First-principles data

Q: What does ωB97M-V/C-PCM//B3LYP-D4 give for Si–Si bond scission by aqueous OH⁻ in SiH(GeH3)2-SiH3 (SiGe cluster model) (3 further explicit waters, etchant at 1 mol/L, associative path) (remark: this method missed its lab check; the change with temperature is unreliable)?
A: The per-bond log10 TST rate (rate in s⁻¹) for 1 M etchant at T = 80 °C is 3.9.

Task: estimate the LC-ωPBE-D3(BJ)/SMD//B3LYP-D4 result for Si nitride Si-N bond cleavage by OH⁻ (Si(NH2)2F-NHSiH3 cluster, aqueous phase) (3 further explicit waters, etchant at 1 mol/L, associative path) (remark: this method missed its lab check; the change with temperature is unreliable; ωB97M-V's Si-N barriers are far below those from measured etch rates).
Answer: per-bond log10 TST rate (rate in s⁻¹) for 1 M etchant at T = 80 °C 2.8